First-principles data

At the DFT-r2SCAN level, CsOH·2H2O (I4mm) shows a calculated Eg^dir of 5.57 eV.
According to DFT-HSE06, KMnHO (I2_12_12_1) has a calculated Eg^dir of 3.53 eV.
At the DFT-HSE06 level, Y2TeSeS (R3m) shows a calculated Eg^dir of 1.98 eV.
At the HSEsol level, RbKNaSb (F-43m) shows a calculated Eg^dir of 1.39 eV, a crystal density of 3.35 g cm⁻³ and a formation energy with respect to competing phases of 26 meV per atom.
At the DFT-r2SCAN level, Ag2ReF6 (P-31m) shows a calculated Eg^dir of 1.45 eV.
According to HSE06+D3, LiCdI3 (P3m1) has a calculated Eg^dir of 3.14 eV, a crystal density of 5.11 g cm⁻³ and a formation energy with respect to competing phases of 56 meV per atom.
At the r2SCAN+U level, CoTiAs2O6 (P-31c) shows a calculated Eg^dir of 2.53 eV.
According to DFT-HSE06, Li2SiN2 (P212121) has a calculated Eg^dir of 4.94 eV.